Compound	Symmetry	Method	Result	lab value
Sc3InO	Pm-3m	r²SCAN	calculated band gap 0.0 eV	-
Ni2FeGa	P4/mmm	r²SCAN	magnetic moment 1.0 μB per atom	Ni2FeGa (orthorhombic martensite): saturation moment per atom 0.792 μB (5 K)
Hf5GaSb3	P6_3/mcm	r²SCAN	interband ε2 (0.5 eV) 66; interband ε2 (0.75 eV) 49; interband ε2 (1 eV) 43; interband ε2 (1.25 eV) 37; interband ε2 (1.5 eV) 32; interband ε2 (2 eV) 21	-
C6H10N20O6	P-1	r2SCAN+rVV10	mean Bader basin volume (C) 5.3 Å³; mean Bader basin volume (H) 2.8 Å³; mean Bader basin volume (O) 15.2 Å³; mean Bader basin volume (N) 12.3 Å³	-
Au4Ga4Sn3	Immm	r²SCAN	volume 20 Å³ per atom	-
Fe4CoRhSi2	P-4m2	r²SCAN	electrons per atom (filled shells, Si 3p) 3.1; band centre from the Fermi level (filled shells, Si 3p) -4.81 eV	-
Ba5Zn6	Cmmm	r²SCAN	mean Bader basin volume (Ba) 34.7 Å³; mean Bader basin volume (Zn) 31.9 Å³	-
Ti4C2S	Cmcm	r²SCAN	resistivity times mean free path along worst axis 25.8 ×10⁻¹⁶ Ω m²	-